Computed values

formula, space group, case, theory, remark, result
AlAg₂BS₄, I-4, -, HSE06, -, cell volume per atom 18.7 Å³/atom
B3 MgS, -, -, HSE06, -, calculated smallest direct gap 4.53 eV
Na₃Sn intermetallic, I4/mmm, -, r2SCAN, -, density 2.82 g/cm³; signed distance to the hull of all other phases (positive above) 36 meV/atom; cohesive energy E_c 1.81 eV/atom; DOS at E_F 0.33 per eV per atom
tetragonal Mo₃Gd₂O₁₂, -, -, r2SCAN, the magnetic order is undecided, net magnetization 0.00 μB per atom
chalcopyrite ZnGeAs₂, I-42d, (101) slab, r2SCAN+rVV10, -, E_surf 0.89 J m-2
potassium lithium arsenide KLi₂As, Pmmn, -, r2SCAN+rVV10, -, net magnetization 0.00 μB per atom
gadolinium gold telluride GdAuTe₂, P3m1, -, r2SCAN+rVV10, -, modulus of rigidity 15 GPa; Young's modulus E 43 GPa
Y6ZnGe2S14, P3, -, r2SCAN, -, cell volume per atom 21.2 Å³/atom
CsGdSiS4, P212121, -, r2SCAN, -, B_0 24 GPa
Sc3ZrO, P4/mmm, (111) surface, r2SCAN, -, E_surf 1.26 J m-2
calcium cadmium telluride CaCd₂Te₃, Cc, -, HSE06, -, calculated smallest direct gap 2.30 eV; calculated band gap including spin-orbit coupling 2.05 eV
Pd₈Ge₂As, C2/m, -, r2SCAN, -, modulus of rigidity 33 GPa; Young's modulus E 92 GPa
CaGeB₂O₆, R-3, -, "derived from HSE06, and from the study of doping limits (r2SCAN, against HSE06's band edges)", -, Fermi energy range ΔE_F between the two doping limits 3.68 eV
PaRu₂Al intermetallic, P4/mmm, -, r2SCAN, -, density 11.43 g/cm³; signed distance to the hull of all other phases (positive above) 2 meV/atom; cohesive energy E_c 6.33 eV/atom; DOS at E_F 0.27 per eV per atom
Rh₂Be₂Zn intermetallic, P4/mbm, (210) slab, the study of adsorption in HSE06+D4 (starting from r2SCAN's structures), -, energy of adsorption of hydrogen from D4-corrected HSE06 -0.87 eV; E_ads of CO (HSE06+D4) -2.28 eV; E_ads(H) − E_ads(CO) (HSE06+D4) 1.41 eV
Ca2DyRuO6, C2/m, -, r2SCAN+rVV10, -, density 5.70 g/cm³; signed distance to the hull of all other phases (positive above) 38 meV/atom
pseudowollastonite-type SrSiO₃, -, (10-1) slab, "G₀W₀@r2SCAN, with the vacuum from r2SCAN", -, "E_vac − E_CBM (G0W0, most stable face) 1.31 eV; E_vac − E_VBM (G0W0, lowest-energy surface) 9.15 eV"
mercury indium selenide Hg₃In₂Se₆, R3, -, HSEsol, -, net magnetization 0.00 μB per atom
bismuth beryllium iridium oxide Bi₈BeIr₇O₃₂, P1, -, r2SCANh, -, calculated VBM–CBM gap 0.00 eV
Na₂Ni(C₃H₂O₃N₃)₄·6H₂O, P-1, -, r2SCAN+rVV10, -, cell volume per atom 9.1 Å³/atom
Y₈As₄S₃, C2/m, -, PBEsol, -, modulus of rigidity 51 GPa; Young's modulus E 128 GPa
SnZnCu₂Te₂Se₂, C2, -, HSE06, -, calculated smallest direct gap 0.61 eV; calculated band gap including spin-orbit coupling 0.43 eV
Heusler VMn₂Ge, Fm-3m, -, PBEsol, -, largest atomic magnetic moment 0.62 μB; magnetisation μ_0M 0.23 T; spin polarization ratio at the Fermi energy (absolute value) 69 %
lanthanum zinc arsenide LaZn₃As₃, Pnma, -, r2SCAN, -, formation energy from the elements -0.72 eV/atom